First-principles data

With r²SCAN, we obtain for CaHfN2 (space group R-3m) a cell volume per atom of 13 Å^3/atom.
Calculations on As substituting for Se in NaCaScSe3 (space group C2/m, #12) with r2SCAN, against HSE06's band edges yield a donor ionization energy of 2.23 eV, an acceptor energy level E_A measured from the top of the valence band of 0.88 eV, a depth of the deepest CTL from the closest band edge of 0.88 eV, a peak position of the acceptor luminescence band of 1.12 eV and a classical carrier capture barrier ΔE_b of 0.74 eV.
Calculations on BaCu2O4 (space group C2/m, #12) with r2SCAN+rVV10 yield a net magnetic moment μ of 0.0 μ_B/atom.
With r²SCAN, we obtain for NiAgCd2 (space group Fm-3m) a calculated E_gap of 0.0 eV.
Calculations on the (201) surface of Pd2AuAl (space group P4/mbm) with r²SCAN yield an E_ads(F) from r2SCAN of -1.10 eV.
With r²SCAN, we obtain for LiYMgBN3 (space group P3m1, #156) a bulk modulus B of 117 GPa.
With r²SCAN, we obtain for the (0 4 1) face of HfIrZn (space group Cmcm, #63) a specific surface energy of 2.0 J/m².
Calculations on TlV3O8 (space group P2_1/m, #11) with r2SCAN+rVV10 yield a modulus of rigidity of 21 GPa and a Young's modulus of elasticity of 54 GPa.
Calculations on Mg7Zn3O10 (space group Pmmn, #59) with DD-r2SCANH with spin-orbit coupling yield a calculated E_gap of 6.1 eV.
Calculations on the (1 0 0) face of Ag2Nb3AsS6 (space group Amm2, #38) (another cut) with r²SCAN (remark: perhaps lowered by a distortion) yield a specific surface energy of 0.4 J/m².
With r2SCAN+rVV10, we obtain for Rb5Na2Ag8V5O20 (space group I-4, #82) a cell volume per atom of 15 Å^3/atom.
With the study of a defect (r2SCAN, along one configuration coordinate), we obtain for P substituting for S in MgBe2S3 (space group R3m, #160) a Huang–Rhys parameter S of the defect center of 15.3 and an acceptor-related photoluminescence bandwidth (room temperature) of 0.48 eV.